Computed values

Crystal, Symmetry, Theory, Result
Sc2CoRu5B2, P4/mbm, DFT-r2SCAN, N_3d(EF) of Sc in states/(eV·Sc atom) 0.29; N_3d(EF) of Co in states/(eV·Co atom) 0.44; N_4d(EF) of Ru in states/(eV·Ru atom) 0.98; N_2p(EF) of B in states/(eV·B atom) 0.21
triclinic C14H17N3O2, "P-1, #2", r²SCAN+rVV10, theoretical smallest valence-to-conduction band separation at the same k-point 2.82 eV
triclinic Y10B2Br15, "P-1, #2", r²SCAN+rVV10, average volume per atom 27.9 Å³ per atom
C2H6CdO6, P21/c, DFT-HSE06, theoretical VBM–CBM gap 6.56 eV
triclinic C40H28CuN2O6, "P-1, #2", r²SCAN+rVV10, H–C nearest-neighbor distance 1.08 Å; C–O nearest-neighbor distance 1.27 Å; N–C nearest-neighbor distance 1.34 Å; shortest C–C bond length 1.38 Å; Cu–O nearest-neighbor distance 1.95 Å
tetragonal BiAl2Sb, "I-42d, #122", r²SCAN+rVV10 shifted to the HSE06 gap, refractive index for 589 nm light polarised normal to the c axis 4.43; nc(589 nm) 4.45
orthorhombic Ag2PdY, "Cmcm, #63", DFT-r2SCAN, CIELAB lightness L* 78; CIELAB red-green coordinate a* 1; b* value 8; C* 8
trigonal IrPt2Te6, "P-31m, #162", r²SCAN+rVV10, N(EF) 0.18 per eV per atom
orthorhombic MnUB4, "Pbam, #55", DFT-r2SCAN, 6d orbital population per U atom (occupied states) 2.8; DOS-weighted average of E − EF over occupied U 6d states -4.44 eV; 5f orbital population per U atom (occupied states) 2.8; DOS-weighted average of E − EF over occupied U 5f states -1.07 eV; 3d orbital population per Mn atom (occupied states) 5.7; DOS-weighted average of E − EF over occupied Mn 3d states -2.31 eV
NiIr2Zn3, Cmmm, DFT-r2SCAN, resistivity–mean free path product along the worst axis 12.0 ×10⁻¹⁶ Ω m²
triclinic C22H38F6MnN8O4P, "P-1, #2", r²SCAN+rVV10, ΔEf -0.46 eV/atom
GaSbS3, P21/c, r²SCAN+rVV10, energy spacing of the two uppermost valence bands 0.03 eV
trigonal Zr3HfC2Se2, "P3m1, #156", DFT-r2SCAN, N_5d(EF) of Hf in states/(eV·Hf atom) 0.25; N_4d(EF) of Zr in states/(eV·Zr atom) 0.32; N_2p(EF) of C in states/(eV·C atom) 0.028; N_4p(EF) of Se in states/(eV·Se atom) 0.023
tetragonal CuRu4Nb3, "I4/mmm, #139", DFT-r2SCAN, real part of the relative permittivity at 633 nm 11; imaginary permittivity ε″ at 633 nm 43
NbMnRuGe, F-43m, DFT-r2SCAN, rigidity modulus 111 GPa; elastic modulus (E) 290 GPa; transverse contraction ratio 0.30; theoretical density 9.68 g cm⁻³; modulus of hydrostatic compression 247 GPa; universal anisotropic index 0.01
monoclinic Pd2MgK2O6, "C2/m, #12", DFT-r2SCAN, electron effective mass me* at 19° to [10−1] 1.4 mₑ; me* along b 1.9 mₑ; electron effective mass me* at 8° to [101] 8.1 mₑ
WGeAs, C2/m, DFT-r2SCAN, principal EFG component Vzz at the W site -19.0 ×10²¹ V/m²; (Vxx − Vyy)/Vzz at the W site 0.37; principal EFG component Vzz at the Ge site -6.79 ×10²¹ V/m²; (Vxx − Vyy)/Vzz at the Ge site 0.75; abs(CQ) for Ge 32.2 MHz; max. NQR freq. (Ge) 5.11 MHz
La5Al4, C2/m, DFT-r2SCAN, optical reflectivity R at 450 nm 60 %; optical reflectivity R at 550 nm 60 %; optical reflectivity R at 633 nm 60 %; optical reflectivity R at 650 nm 60 %
tetragonal HfMg5Sc4, "P4/mmm, #123", DFT-r2SCAN, bare Drude plasma energy 3.11 eV; minimum Drude plasma frequency over polarization directions 2.41 eV; energy of the lowest-lying plasmon 12.16 eV; plasmonic quality factor −ε1/ε2 at 633 nm 0.12; absorptance averaged over the solar spectrum in the opaque limit 42 %; visible transmittance T_vis at a film thickness of 10 nm 24 %
hexagonal ZnPtTi, "P-62m, #189", DFT-r2SCAN, N(EF) 0.53 per eV per atom
Hf2Rh2Sn, P4/mbm, DFT-r2SCAN, volume-normalised absorption cross-section of a small spherical particle in water over 400–700 nm 12 μm²/μm³; volume-normalised absorption cross-section of a small spherical particle in water over 700–1350 nm 4.6 μm²/μm³
Sr9Ni7O21, P1, r²SCAN+U, spacing between the uppermost valence band and the next one of like spin 0.01 eV; magnitude of the VBM offset between spin channels 0.01 eV
tetragonal MnCrV, "P4mm, #99", DFT-r2SCAN, resistivity–mean free path product along the worst axis 29.1 ×10⁻¹⁶ Ω m²; spin polarization of the current 39 %
tetragonal In2Pd4Sr, "I4/mcm, #140", DFT-r2SCAN, interband contribution to ε2 at 0.5 eV 52; interband contribution to ε2 at 0.75 eV 28; interband contribution to ε2 at 1 eV 24; interband contribution to ε2 at 1.25 eV 21; interband contribution to ε2 at 1.5 eV 16; interband contribution to ε2 at 2 eV 13